| Formula | Space group | Method | Result |
|---|---|---|---|
| Ca2Co11O22 | P1 | r²SCAN+U | shear modulus 45 GPa; Young's modulus 107 GPa |
| VCr3N | P4/nmm | r²SCAN | largest atomic moment 2.35 μB; magnetisation 0.00 T; size of the spin polarisation at Fermi level 0.00 %; lead of parallel spins over the best other order -153.2 meV per magnetic atom |